First-principles data

- PdAg2F6 (space group P-31m): r²SCAN atomic volume 14 Å³/atom
- cubic Rh₂ZnAl (space group Fm3̄m, No. 225): PBEsol lowest zone-center optical phonon frequency (negative if imaginary) 200.4 1/cm